DFT results

| Compound | System | Functional | Remark | Energy of the transition state less that on the clean surface, both relative to the gas [eV] |
|---|---|---|---|---|
| reaction Rh(EtCp)(cod)* + O* → Rh(cyclo[C(CHCH3)CHCHCHCH])(cod)* + OH* on Rh(211) precovered with 7.9 O per nm² | 1.78 nm² cell, cod: 1,5-cyclooctadiene | rev-vdW-DF2 | this method missed its lab check on clean surfaces' barriers; the layer rearranges into a higher form than its reference, and a lower one may exist; it binds differently on the clean surface; the clean surface's cell may differ in width | 2.55 |
| elementary step MoF5* → MoF4* + F* on the F-precovered (14.8 per nm²) Si-terminated Mo3Si(110) surface | 1.35 nm² cell | optB88-vdW//rev-vdW-DF2 | the same calculation in rev-vdW-DF2 missed its lab check on clean surfaces' barriers; the layer has a lower arrangement that the search missed; the surface itself rearranges; the layer rearranges into a higher form than its reference, and a lower one may exist; may include a further rebuilding of the surface; only an estimate, as no saddle converged; it binds differently on the clean surface | 3.44 |